crystal  space group  functional  remark  energy of mixing from NbAu and VAu in the P4/mmm structure [meV/atom]
NbV3Au4  I4/mmm  DFT (LDA)  doubtful: it includes the strain energy of another functional's geometry  66.37
Au4 Nb3 V1  #139  DFT-HSE06  doubtful: the cells may be in different spin or electronic states, so their differences needn't come from the stated change  -71.74
Au2 Nb1 V1  #123  RPA@r2SCAN  -  5.170